Calculated properties

Crystal, Space group, System, experiment, Method, Remark, Result
GaAlNAs, P3m1, "(11-20) surface, 9.0 Å film", -, DFT (r2SCAN), -, conduction band minimum below the vacuum level 4.61 eV
ordered In0.125Ga0.625Al0.25P0.75Sb0.25, "Fmm2, No. 42", -, -, PET-OMat-S (machine-learned potential), -, heat of formation -0.33 eV per atom
CuPt-ordered GaP0.5As0.5, "R3m, No. 160", "(11-20) face, t_film = 7.8 Å", -, DFT-PBEsol, -, ionization energy 5.15 eV
ZnSiN2, "R3m, No. 160", "(11-20) face, t_film = 7.6 Å", -, HSE06@PBE, -, calculated E_g (direct) 2.483 eV
ordered Cd0.5Zn0.5S0.5Se0.5, "P3m1, No. 156", -, -, PET-OMAD-S (machine-learned potential), -, V/N 23.5 A^3/atom
In4Sc3Y5N12, "I-4m2, No. 119", -, -, DFT-PBEsol, -, m_h* (harmonic average over directions) 0.311 m₀; energy relative to the composition-weighted average of Sc2InN3 and Y2InN3 in their P4/mmm forms 25.87 meV per atom
diamond cubic Si, Fd-3m, -, "band gap 1.12 eV (cubic, 298 K)", HSE06@PBE, -, calculated VBM–CBM gap 1.14 eV
VNbTa2O10, "Pm, No. 6", "N_O (site 2 of 10), doped with 10% nitrogen", -, PBEsol0, "doubtful: the run may have ended in a false, metastable or unconverged electronic or spin state", calculated occupied-unoccupied gap 0.000 eV
ordered In0.25Al0.25Ga0.5Sb, "Pmm2, No. 25", -, -, DFT (r2SCAN), -, m_h* (harmonic average over directions) 0.078 m₀
GaP, -, -, "band gap 2.25 eV (zincblende, 300 K)", PBE0, -, calculated VBM–CBM gap 2.89 eV
Hf2CS, R-3m, "neutral H interstitial, 28-atom cell", -, DFT-PBE, -, D(E) averaged from about 0.4 eV below to about 0.4 eV above E_F 0.250 states/eV per atom
NiPtSi, "P3m1, No. 156", "(11-20) face, t_film = 3.9 Å", -, PET-OMat-S (machine-learned potential), -, surface energy σ 1.61 J m⁻²
NaCl-type LiH, -, "(001) face, t_film = 10.1 Å", -, rSCAN, -, calculated VBM–CBM gap 2.73 eV
rutile HfO2, -, "(001) face, t_film = 4.8 Å", HfO2 (phase not stated): electron affinity 2.7 eV, DFT-PBEsol, -, conduction band minimum below the vacuum level 2.17 eV
VTiO4, "I-4m2, No. 119", "(100) face, t_film = 3.8 Å", -, MACE-MPA-0 (machine-learned potential), -, surface energy σ 0.48 J m⁻²
InScO3, "R-3, No. 148", -, -, DFT (r2SCAN), -, V/N 12.3 A^3/atom
alpha-VSr2O4, -, "(001) face, t_film = 12.6 Å", -, DFT (r2SCAN), -, work function Φ 2.01 eV
Fe, Fm-3m, "(111) surface, 3.9 Å film", -, WC, doubtful, magnetic moment per atom 0.00 μB per atom
Cd3Se2Te, "Cmc2_1, No. 36", "Sb_Se, on 1 of 12 sublattice sites", -, PBE0, doubtful, calculated largest eigenvalue gap in the neighborhood of the Fermi level 1.044 eV
NiPd, "R-3m, No. 166", -, -, DFT-PBEsol, -, D(E) averaged from about 0.2 eV below to about 0.2 eV above E_F 1.680 states/eV per atom; Fermi velocity averaged over the Fermi surface 2.752 10⁵ m/s; near-E_F spin polarization -77.36 %; maximum spin magnetic moment on a single atom 0.808 μ_B
hcp Na, -, -, -, DFT-PBEsol, -, c-axis resistivity scaling figure of merit (ρ_0λ) 13.89 10⁻¹⁶ Ω m²
ZnGeN2, "R3m, No. 160", "(11-20) face, t_film = 4.8 Å", -, DFT-PBEsol, -, surface energy σ 1.46 J m⁻²
Ti2NbCN2, Immm, "(001) surface, 9.1 Å film", -, DFT-PBE, -, surface energy σ 2.38 J m⁻²
CaCl2, "Fm-3m, No. 225", "(111) face, t_film = 11.5 Å", -, PW91, doubtful: it includes the strain energy of another functional's geometry, surface energy σ 0.14 J m⁻²